Computed values

Li14Ir5B10C10 (R-3m), (0001) surface; r2SCAN+D4; work function φ 6.27 eV
MgRu (P4/nmm, no. 129), (0 0 1) surface plane; r²SCAN; work function φ 3.30 eV
TaNb (P42/mmc, no. 131), (2 2 1) surface plane; r²SCAN; work function φ 3.84 eV
Mn10Zn2C5 (C2/m, no. 12), (1 0 0) surface plane; r²SCAN; work function φ 4.24 eV
Y3O2 (P63/mmc, no. 194), (0001) surface plane; r²SCAN; work function φ 2.16 eV
tetragonal silver(II) oxide, (1 1 0) surface plane; r²SCAN; work function φ 5.85 eV
Ge34Sb5 (P-1, no. 2), (0 0 1) surface plane; r2SCAN+rVV10; work function φ 4.64 eV
YAg4Sn3Te8 (R-3m, no. 166), (11-20) surface plane; r²SCAN; work function φ 4.94 eV
Ti4CuAu3 (Pmma, no. 51), (0 4 1) surface plane; r²SCAN; work function φ 4.11 eV
ZrZnSi (Pnma), (101) surface; r²SCAN; work function φ 4.70 eV
ZrTiSi (I4/mmm, no. 139), (1 1 2) surface plane; GGA-PBEsol; work function φ 4.21 eV
nickel monosilicide (Pmmn, no. 59), (1 1 0) surface plane, nonmagnetic calculation; r²SCAN; work function φ 4.77 eV; vs lab value: NiSi (Pnma): work function = 4.82 eV